Ir3 Ni1 Sc4 (I4/mmm, tetragonal)
functional: r2SCAN
bulk modulus: 161 GPa

C10H14CoN8O2 (P-1, triclinic)
functional: r2SCAN+rVV10
bulk modulus: 17 GPa

B2 Mo1 Nb1 (Amm2, orthorhombic)
functional: r2SCAN
bulk modulus: 297 GPa

Li4Zn(PO4)2 (P21/c)
functional: r2SCAN
bulk modulus: 65 GPa

L21 Ni2HfGa
functional: r2SCAN
bulk modulus: 176 GPa

Ca3 Ni2 Si4 (C2/m, monoclinic)
functional: r2SCAN
bulk modulus: 79 GPa

Ag2 Au3 Mg1 (Cmmm, orthorhombic)
functional: r2SCAN
bulk modulus: 116 GPa

Bi1 O1 P1 Sr4 (I4mm, tetragonal)
functional: r2SCAN+rVV10
bulk modulus: 46 GPa

Cu1 Ni3 (I4/mmm, tetragonal)
functional: r2SCAN
bulk modulus: 205 GPa

Al2 In1 Pd5 (I4/mmm, tetragonal)
functional: r2SCAN
bulk modulus: 159 GPa

Al1 In5 Mg6 (Immm, orthorhombic)
functional: r2SCAN
bulk modulus: 49 GPa

Cu4 Rh1 Zn5 (P4/mmm, tetragonal)
functional: r2SCAN
bulk modulus: 144 GPa

MnPdPtO6 (P-31c)
functional: r2SCAN
bulk modulus: 226 GPa

SrPdCuZn (R3m)
functional: r2SCAN
bulk modulus: 57 GPa

Ag1 C1 Ru1 Y2 (P4/mmm, tetragonal)
functional: r2SCAN
bulk modulus: 117 GPa

Ge1 Mo3 Nb3 Sn1 (R3, rhombohedral)
functional: r2SCAN
bulk modulus: 210 GPa

ω-FeCu2Al7
functional: r2SCAN
bulk modulus: 123 GPa

Au1 Rh2 Ti2 (P4/mbm, tetragonal)
functional: r2SCAN
bulk modulus: 188 GPa

Cu2 Ge1 S2 Se2 Zn1 (Fmm2, orthorhombic)
functional: r2SCAN
bulk modulus: 75 GPa

Au2 Ba2 Pt1 (C2/m, monoclinic)
functional: r2SCAN
bulk modulus: 45 GPa

Co5 Ga7 Zr1 (Imm2, orthorhombic)
functional: r2SCAN
bulk modulus: 142 GPa

Ag1 S4 Ti1 Zr1 (Imm2, orthorhombic)
functional: r2SCAN
bulk modulus: 79 GPa

La1 Se8 Zr4 (R-3m, rhombohedral)
functional: r2SCAN+rVV10
bulk modulus: 51 GPa

Ba1 Ga1 Rh1 Zn1 (R3m, rhombohedral)
functional: r2SCAN
bulk modulus: 62 GPa

Br4 Cl2 Cs2 Te1 (I4/mmm, tetragonal)
functional: r2SCAN+rVV10
bulk modulus: 15 GPa

Bi2 Te1 (P-3m1, trigonal)
functional: r2SCAN+rVV10
bulk modulus: 35 GPa

inverse spinel CuGa2O4 (Imma)
functional: r2SCAN
bulk modulus: 199 GPa

Sc3Co2Ga4 (C2/m)
functional: r2SCAN
bulk modulus: 92 GPa

Al8 Sc3 Y1 (R3m, rhombohedral)
functional: r2SCAN
bulk modulus: 92 GPa

Cr1 Hf2 Pt1 (P4/mmm, tetragonal)
functional: r2SCAN
bulk modulus: 163 GPa

Ca3Au4Si2 (C2/m)
functional: r2SCAN
bulk modulus: 68 GPa

GdBi2O4I (P4/mmm)
functional: r2SCAN
bulk modulus: 71 GPa